Within PBEsol, tetragonal NbZrCN (space group P4/mmm) (-0.5% axial strain in the [100] direction) is found to have a DOS at EF of 0.350 states/eV per atom, a mean Fermi speed of 7.912 10⁵ m/s, an elastic strain energy of 0.409 meV per atom and a σ (uniaxial, tension positive) of -2.182 GPa. trigonal GeVCSn (space group P3m1) was studied in rev-vdW-DF2, where its crystal density equals 5.894 g cm⁻³, its average distance from each atom to its closest neighbor equals 2.195 Å, its cell parameter a equals 3.139 Å, its c-axis lattice parameter equals 8.395 Å and its mean V-site bond distance (CN = 3) equals 1.918 Å. Within r2SCAN, Ge3Sn (space group P-4m2) (remark: doubtful) is found to have an electronic density of states near the Fermi level (within about 0.2 eV) of 0.030 states/eV per atom. Within PBE+D3(BJ), trigonal ordered In0.25Ga0.75Te0.5Se0.5 (space group P3m1) (+2% strain along the [0001] axis, no transverse cell relaxation) is found to have a minimum optical phonon frequency ω_min at the Γ point (imaginary modes negative) of 16.86 cm⁻¹. Within PBE, CdZn2Te3 (space group P3m1) (+1% uniaxial strain along [1-100]) (remark: without LO-TO splitting) is found to have a highest Γ-point phonon frequency of 176 cm⁻¹. Within r2SCAN, trigonal Ti4Ta2CN (space group P-3m1) is found to have a cell volume per atom of 14.1 Å3/atom. A two-dimensional (2D) nanosheet of PbSe (+1% in-plane uniaxial strain perpendicular to the shortest lattice vector, other dimensions fixed) was studied in r2SCAN, where its electron affinity (EA) equals 3.04 eV. Within PBEsol, K2Zn6O7 (space group P42/mnm) is found to have a ΔEf of -1.46 eV per atom. BaSrTi2O6 (space group P4/mmm) was studied in PET-OMat-S (machine-learned potential), where its cell volume per atom equals 12.7 Å3/atom. In2GaAs3 (space group P3m1) (P3m1 order with 17% unlike pairs) was studied in SCAN (remark: doubtful: it includes the strain energy of another functional's geometry), where its total energy with respect to the P3m1 configuration with 33% unlike-atom pairs equals -0.107 meV per atom. tetragonal Ca2ScNbO6 (space group P4/mmm) was studied in PBE (remark: without LO-TO splitting), where its highest Γ-point phonon frequency equals 787 cm⁻¹. Within PBEsol, Hg5S3Se2 (space group R3m) is found to have a cell volume per atom of 26.9 Å3/atom. monoclinic ordered ReSe1.25S0.75 (space group Cm) was studied in rev-vdW-DF2, where its ΔEf equals -0.29 eV per atom. Within LDA, Ge2ZrTiO6 (space group P4/mmm) is found to have an average electron effective mass of 0.26 m_0. Within LAK, hexagonal ordered Co2Ge0.5Sn0.5 (space group P-6m2) (at 7.5 GPa) is found to have a cell volume per atom of 12.3 Å3/atom. Within SevenNet-0 (machine-learned potential), tetragonal PbTiO3 (space group P4mm) (-0.75% axial strain in the [001] direction) is found to have an elastic strain energy of 0.057 meV per atom and a σ (uniaxial, tension positive) of -0.167 GPa.